Computed values

GGA-PBEsol run on wurtz-stannite GaCd2AgSe4, v_Se^{×} (site 2 of 3), 32-atom cell, chemical potentials of the pure elements finished: formation energy = 2.38 eV
r2SCAN+rVV10 run on CoS2O6F2 (cobalt(II) fluorosulfate) (P-3), S_i^{×}, 33-atom cell, chemical potentials of the pure elements finished: formation energy = 2.02 eV
r2SCAN-L run on PtCaRa2O6 (Fm-3m), Ra_Ca^{×}, 40-atom cell, chemical potentials of the pure elements (remark: doubtful: it includes the strain energy of another functional's geometry) finished: formation energy = 4.30 eV
PET-OMat-S+D3(BJ) (machine-learned potential) run on Cd2Mg2CsAs3 (Pmmm), Cd_As^{×} (8-fold site), 32-atom cell, chemical potentials of the pure elements finished: formation energy = 2.11 eV
r²SCAN run on PdPt14W (P4/mmm), v_Pt^{×} (site 4 of 5), 32-atom cell, chemical potentials of the pure elements finished: formation energy = 0.97 eV
GGA-PBEsol run on ZrScLuO5 (Cmc21), v_Lu^{×}, 32-atom cell, chemical potentials of the pure elements finished: formation energy = 13.77 eV
PET-OMAD-S (machine-learned potential) run on NbHf5N6 (P-6m2), H_i^{×}, 48-atom cell, chemical potentials of the pure elements finished: formation energy = 0.45 eV
HSE run on Zn3AgAu12 (P4/mmm), Au_i^{×}, 32-atom cell, chemical potentials of the pure elements (remark: doubtful: it includes the strain energy of another functional's geometry) finished: formation energy = 3.05 eV
MACE-MPA-0 (machine-learned potential) run on Al3FeZr2 (R-3m), Al_Zr^{×}, 24-atom cell, chemical potentials of the pure elements finished: formation energy = 0.97 eV
HSE run on ordered ScTe0.25Se0.75 (Pmmm), v_Se^{×} (site 1 of 2), 32-atom cell, chemical potentials of the pure elements (remark: doubtful: it includes the strain energy of another functional's geometry) finished: formation energy = 3.84 eV
MS-B86bl run on CuHf5Sb3 (P63/mcm), v_Hf^{×} (7-fold site), 36-atom cell, chemical potentials of the pure elements (remark: doubtful: it includes the strain energy of another functional's geometry) finished: formation energy = 1.78 eV
HSE run on Bi2Pd9Hf (P4/mmm), Bi_Pd^{×} (site 1 of 4), 24-atom cell, chemical potentials of the pure elements (remark: doubtful: it includes the strain energy of another functional's geometry) finished: formation energy = 3.13 eV
vdW-DF run on Al2RhZr6 (P-62m), H_i^{×}, 27-atom cell, chemical potentials of the pure elements (remark: doubtful: it includes the strain energy of another functional's geometry) finished: formation energy = -0.60 eV
SevenNet-l3i5 (machine-learned potential) run on CoIrW6 (Pm-3), Co_Ir^{×}, 32-atom cell, chemical potentials of the pure elements finished: formation energy = 0.84 eV
PET-MAD-S 1.6 (machine-learned potential) run on Ca2Pt3CuAl4 (P-4m2), neutral Ca vacancy, 30-atom cell, from the pure elements finished: formation energy = 3.49 eV
HSE run on Sc4AsBi3 (Cmmm), v_Bi^{×} (site 2 of 2), 32-atom cell, chemical potentials of the pure elements (remark: doubtful: it includes the strain energy of another functional's geometry) finished: formation energy = 2.77 eV
GGA-PBEsol run on In2Zr8C3N3 (P-3m1), v_C^{×} (site 2 of 2), 48-atom cell, chemical potentials of the pure elements finished: formation energy = 2.57 eV
PET-OMat-S (machine-learned potential) run on VTa4NbC6 (P-3m1), neutral V vacancy, 48-atom cell, from the pure elements finished: formation energy = 3.87 eV
r2SCAN+SOC run on W3TaS7Te (P3m1), S_i^{×}, 36-atom cell, chemical potentials of the pure elements (remark: doubtful: it includes the strain energy of another functional's geometry) finished: formation energy = 0.19 eV
r²SCAN run on K4MnCl6 (potassium hexachloromanganate(II)) (Im-3m), v_Cl^{×}, 44-atom cell, chemical potentials of the pure elements finished: formation energy = 4.50 eV
AM05 run on AlZn (P4/nmm), Al_Zn^{×}, 32-atom supercell, Al-rich conditions (remark: doubtful: it includes the strain energy of another functional's geometry) finished: formation energy = 0.07 eV
PET-MAD-S 1.6 (machine-learned potential) run on Mg2RhSi (P63/mmc), neutral Si vacancy, 32-atom cell, from the pure elements finished: formation energy = 1.95 eV
r²SCAN run on Ga4Pd3IrY2 (P-4m2), v_Pd^{×} (4-fold site), 30-atom cell, chemical potentials of the pure elements finished: formation energy = 1.52 eV
HSE run on Al3Ag7 (P1), v_Ag^{×} (site 5 of 7), 30-atom supercell, Al-rich conditions (remark: doubtful: it includes the strain energy of another functional's geometry) finished: formation energy = 0.67 eV
r²SCAN run on ordered Si0.5Ge0.125Sn0.375 (R3), v_Si^{×} (next to 1 Ge and 3 Sn), 32-atom cell, chemical potentials of the pure elements finished: formation energy = 0.77 eV
r²SCAN run on GaInTe3 (P1), v_Te^{×} (next to 2 Ga and 1 In), 30-atom cell, chemical potentials of the pure elements finished: formation energy = 2.40 eV
r2SCAN+SOC run on La3Te4 (I-43d), Ar_i^{×}, 28-atom supercell, Te-rich conditions (remark: doubtful: it includes the strain energy of another functional's geometry) finished: formation energy = 4.09 eV
r²SCAN run on UAsS (P4/nmm), v_S^{×}, 24-atom cell, chemical potentials of the pure elements finished: formation energy = 4.62 eV
r²SCAN run on GaPd2CaGe (P4/nmm), Ga_i^{×}, 30-atom cell, chemical potentials of the pure elements finished: formation energy = 1.56 eV
BEEF-vdW run on PtRhScY (P4mm), v_Rh^{×}, 32-atom cell, chemical potentials of the pure elements (remark: doubtful: it includes the strain energy of another functional's geometry) finished: formation energy = 1.92 eV
LDA run on InYSe3 (P3m1), v_In^{×}, 35-atom cell, chemical potentials of the pure elements (remark: doubtful: it includes the strain energy of another functional's geometry) finished: formation energy = 3.73 eV
GGA-PBEsol run on Au2Ca2AsSb (P3m1), v_Ca^{×} (site 1 of 2), 24-atom cell, chemical potentials of the pure elements finished: formation energy = 2.80 eV